hydroxylated β-Ga<sub>2</sub>O<sub>3</sub>(010) with 5.8 terminal and 5.8 bridging OH/nm², reaction O-SnCl3* + H2O → O-SnCl2(OH)* + HCl (co-reactant's ligand exchange; following O-H* + SnCl4 → O-SnCl3* + HCl; the grafted Sn is bonded to one O and two OH of the surface), slab model with a 1.37 nm² lateral cell; r²SCAN+rVV10 (remark: the saddle covers only part of the step); Bader charge on the reacting Sn atom in the transition state: 2.43 e; Bader charge on the reacting Cl atom in the transition state: -0.73 e; Bader charge on the reacting O atom in the transition state: -1.20 e; Bader charge on the reacting H atom in the transition state: 0.63 e